Simulation summary

We ran r²SCAN+D3(BJ) on a two-dimensional structure of niobium selenide NbSe5 in Cmcm (1 monolayer) and found that its cleavage energy is 0.32 J/m2.
We ran HSE06+D3 on a sheet of Ti2SnPtSe8 in C2/m (2 layers) and found that its cleavage energy is 0.26 J/m2.